First-principles data

Formula	Space group	Functional	Remark	Formation enthalpy [eV atom⁻¹]
AlIn3	P6_3/mmc, #194	vdW-DF-C09	-	0.12
Ca2Zn3	P-3m1	vdW-DF-cx	-	-0.14
Co6Zn3Sn2Pb	Immm, #71	HSE	doubtful	0.07
Hf2SnPtSe8	P3m1, #156	vdW-DF-cx	doubtful: it includes the strain energy of another functional's geometry	-0.85
Zn3Ru	P63/mmc	WC	-	-0.15
TaMoCo6	P4/mmm, #123	r²SCAN	-	0.05
CaAg2Ge	R-3m, #166	r2SCAN+SOC	-	-0.19
In3BP4	P-4m2, #115	TM	-	0.07